| formula | space group | system | functional | remark | energy of substitution [eV] |
|---|---|---|---|---|---|
| SrBi2O4 | C2/m | Se substituting for O (site 2 of 4), 1 in 16 | SevenNet-l3i5 (machine-learned potential) | doubtful: it includes the strain energy of another functional's geometry | 1.62 |